InNiSb (No. 216); DFT (r2SCAN); density of states within about 0.4 eV of the Fermi energy: 0.384 states/eV per atom
Co6ZnGaSi4 (No. 191); HSE12s; density of states within about 0.4 eV of the Fermi energy: 0.340 states/eV per atom; spin polarisation near the Fermi level: -21.40 %; largest on-site spin moment: 1.856 μ_B
W2ZnO4 (No. 227); DFT (PBEsol); density of states within about 0.4 eV of the Fermi energy: 0.388 states/eV per atom
Mn4FeNi3 (Fmm2); DFT (r2SCAN) (remark: doubtful: the cell isn't fully relaxed); density of states within about 0.4 eV of the Fermi energy: 0.824 states/eV per atom; spin polarisation near the Fermi level: -20.06 %; largest on-site spin moment: 3.599 μ_B; E_mix (ref. MnFe and MnNi, both Pmmn): -375.9 meV/atom
YScAg3 (Cmcm); DFT (PBEsol); density of states within about 0.4 eV of the Fermi energy: 0.683 states/eV per atom; maximum zone-centre phonon frequency ω_max of the modelled cell: 198.8 cm^-1; E_mix (ref. Sc2Ag3 and Y2Ag3, both I4/mmm): 14.45 meV/atom
Hf2VPd2 (No. 139); BLYP; density of states within about 0.4 eV of the Fermi energy: 0.778 states/eV per atom; spin polarisation near the Fermi level: -11.76 %; largest on-site spin moment: 1.839 μ_B
AuCu (No. 12); HSEsol; density of states within about 0.4 eV of the Fermi energy: 0.215 states/eV per atom
Mg3Pt2Au (P4/mmm); r2SCAN+SOC; density of states within about 0.4 eV of the Fermi energy: 0.242 states/eV per atom
TaV3Rh4 (No. 139); DFT (LDA); density of states within about 0.4 eV of the Fermi energy: 1.077 states/eV per atom
WTe3Se8 (No. 166), pressurized to 1 GPa; r2SCAN+rVV10 (remark: doubtful); density of states within about 0.4 eV of the Fermi energy: 0.355 states/eV per atom
LaAuGa (No. 44); vdW-DF-cx; density of states within about 0.4 eV of the Fermi energy: 0.555 states/eV per atom
V4Mo3W (No. 69); optB86b-vdW; density of states within about 0.4 eV of the Fermi energy: 0.933 states/eV per atom
Fe6IrRh2Au3 (No. 12); hybrid DFT (HSE06); density of states within about 0.4 eV of the Fermi energy: 0.271 states/eV per atom; spin polarisation near the Fermi level: -41.23 %; largest on-site spin moment: 3.579 μ_B; E_mix (ref. Fe2RhAu and Fe2IrAu, both P4/mmm): -39.47 meV/atom
HfZr5Rh4Cu2 (I4mm), +1.5% biaxial strain in the (110) plane; DFT (LDA); density of states within about 0.4 eV of the Fermi energy: 0.891 states/eV per atom
ZrIr2Pt (No. 65); optB88-vdW; density of states within about 0.4 eV of the Fermi energy: 0.584 states/eV per atom
LuAg2In (I4/mmm); OFR2; density of states within about 0.4 eV of the Fermi energy: 0.332 states/eV per atom
Mg3Y6Al2In (No. 71); WC; density of states within about 0.4 eV of the Fermi energy: 0.648 states/eV per atom
FeMoAl (P-3m1); LAK (remark: not the ground state; doubtful); density of states within about 0.4 eV of the Fermi energy: 0.551 states/eV per atom; spin polarisation near the Fermi level: 4.23 %; largest on-site spin moment: 2.620 μ_B
TaRh (No. 123); r2SCAN+SOC; density of states within about 0.4 eV of the Fermi energy: 0.747 states/eV per atom
PdSn2 (No. 225); vdW-DF-cx (remark: doubtful); density of states within about 0.4 eV of the Fermi energy: 0.401 states/eV per atom
HfScAu8Zn2 (P-1); vdW-DF-cx; density of states within about 0.4 eV of the Fermi energy: 0.347 states/eV per atom
Ag4Br2I3Cl3 (Cm); DFT (LDA); density of states within about 0.4 eV of the Fermi energy: 0.627 states/eV per atom
LaLuAg2Cu2Zn6 (Imm2), +1.6% biaxial strain in the (010) plane, other dimensions held; DFT (r2SCAN); density of states within about 0.4 eV of the Fermi energy: 0.464 states/eV per atom; energy difference ΔE with respect to the unstrained lattice: 5.487 meV/atom; mean in-plane stress σ_∥ (positive = tensile): 3.017 GPa
InGaY4Sb6 (No. 8); DFT (PBEsol); density of states within about 0.4 eV of the Fermi energy: 0.221 states/eV per atom
Ag10InSn (No. 12), +3% biaxial strain in (001), no Poisson relaxation; TM; density of states within about 0.4 eV of the Fermi energy: 0.285 states/eV per atom
YMnNiGe2 (No. 22); BEEF-vdW; density of states within about 0.4 eV of the Fermi energy: 0.656 states/eV per atom; spin polarisation near the Fermi level: -7.96 %; largest on-site spin moment: 3.162 μ_B
Nb3Pd (Pm-3n); TPSS; density of states within about 0.4 eV of the Fermi energy: 1.136 states/eV per atom
TaAu4 (No. 87); SG4; density of states within about 0.4 eV of the Fermi energy: 0.652 states/eV per atom
Co6SiGe (Fm-3m); BLYP; density of states within about 0.4 eV of the Fermi energy: 1.584 states/eV per atom; spin polarisation near the Fermi level: -60.43 %; largest on-site spin moment: 1.042 μ_B
Pd5PtGe3 (Amm2); hybrid DFT (HSE06); density of states within about 0.4 eV of the Fermi energy: 0.177 states/eV per atom; E_mix (ref. Pt2Ge and Pd2Ge, both P-62m): -19.21 meV/atom
BaCuGe3 (No. 107); TM; density of states within about 0.4 eV of the Fermi energy: 0.236 states/eV per atom
V3Mo2 (Fmmm); vdW-DF-cx; density of states within about 0.4 eV of the Fermi energy: 1.058 states/eV per atom